Si(100)-p(2×2) (clean, buckled dimers), Si atom (in ClSi; bonded to Cl, and to 3 Si of the surface) of reacted SiCl2 (split into ClSi (on Si) and Cl (on Si)), adsorbed at a surface density of 0.85 × 10¹⁴ per cm² / r²SCAN on r²SCAN+rVV10 geometries (remark: other products may be lower) / Bader charge of Si (ground state) 0.64 e / Bader charge of Si (with the core hole, counting its charge) -0.07 e / adsorbate's gain of Bader electrons with the core hole (which overstates the charge transfer) 1.38
β-Si₃N₄(0001) (6.0 NH₂/nm², 6.0 NH/nm²), Hf atom (in C2H11AlHfN3; bonded to 3 N, and to 4 N of the surface) of the adsorbed product of the step Hf-N-H* + AlMe3 → Hf-N-AlMe2* + CH4 (earlier: HfCl4 binds at N-H and loses Cl as HCl, then NH3 replaces the grafted group's Cl with NH2, releasing HCl (three times)), adsorbed at a surface density of 0.67 × 10¹⁴ per cm² / PBEsol ΔSCF on r²SCAN+rVV10 geometries (remark: its lab check passed, but had no case like this; its calibration, in a metal, may not carry over; the product may have lower forms; less sure for a transition metal in a compound) / core-level Hf 4f7/2 binding energy (from the vacuum level of the adsorbate-free surface, calibrated to one measured line) 18.78 eV